HfMoS$_{2}$Te$_{2}$ in P3m1, trigonal ((0001) biaxial strain, ε = -1.6%) was studied in DFT-PBEsol, where its DOS near E$_{F}$ (about ±0.2 eV) equals 0.439 states/eV per atom. Na$_{5}$SbF$_{2}$ in P4/mmm, tetragonal (under 12 GPa pressure) was studied in DFT (LDA), where its DOS near E$_{F}$ (about ±0.2 eV) equals 0.248 states/eV per atom. Experimentally, MoN (phase not stated) has a density of 9180 kg/m³. Within DFT-PBE, delta2-molybdenum mononitride is found to have a lattice constant a of 2.862 Å, a c-axis length of 5.685 Å, a theoretical density of 9.057 g/cm³ and a mean nearest-neighbor separation of 2.179 Å. ZrTaN$_{2}$ (zirconium tantalum nitride) in P-6m2, hexagonal (ε = -2.25% along [11-20], all other strain components zero) was studied in DFT-PBE, where its mean nearest-neighbor separation equals 2.211 Å, its minimum distance from Zr to its nearest neighbors equals 2.277 Å and its maximum distance from Zr to its first-shell neighbors equals 2.289 Å.